Calculated properties

| Formula | Space group | System | Method | Remark | Surface energy σ [J/m^2] |
|---|---|---|---|---|---|
| CaV2O6 (010) | C2/c | thickness t = 9.8 Å | WC | doubtful: it includes the strain energy of another functional's geometry | 0.5 |
| HfS (110) | I4_1md | thickness t = 13.1 Å | r²SCAN | - | 1.7 |